DFT results

Formula, Space group, Method, Remark, Relative energy taking the Imm2 atomic ordering with 30% unlike-species pairs as zero [meV per atom]
As2 Mo2 P1, "Amm2, orthorhombic", HISS, doubtful: it includes the strain energy of another functional's geometry, -72.03